Simulation summary

crystal	space group	functional	remark	highest zone-center phonon [cm-1]
orthorhombic Ti2CoAl3	No. 65	MACE-MPA-0 (machine-learned potential)	without LO-TO splitting	371